- barium gold oxide BaAu2O2 (I4_1/amd, #141), neutral O vacancy (V_O), 30-atom supercell: DFT (r2SCAN) largest shift of a host atom 0.960 Å
- C2 N1 O1 Zr4 (R-3m, #166), neutral H in an interstitial position (H_i), 32-atom supercell: DFT (r2SCAN) largest shift of a host atom 0.229 Å
- potassium copper telluride KCuTe (P6_3/mmc, #194), neutral He in an interstitial position (He_i), 24-atom supercell: DFT (r2SCAN) largest shift of a host atom 0.229 Å
- Sc2NiAl intermetallic (Pmm2, #25), neutral Ni vacancy (V_Ni), 32-atom supercell: DFT (r2SCAN) largest shift of a host atom 0.476 Å
- LaAuSTe (Pbcm), neutral Te interstitial, 32-atom cell: DFT (r2SCAN) largest shift of a host atom 2.590 Å
- NbIrCo4 intermetallic (F-43m, #216), neutral C in an interstitial position (C_i), 24-atom supercell: DFT (r2SCAN) largest shift of a host atom 0.466 Å
- CdZn5Te6 (P3m1), neutral Zn interstitial, 36-atom cell: DFT (r2SCAN) largest shift of a host atom 0.125 Å
- Sr5InGa5 (P-6m2), neutral He interstitial, 33-atom cell: DFT-PBEsol largest shift of a host atom 0.326 Å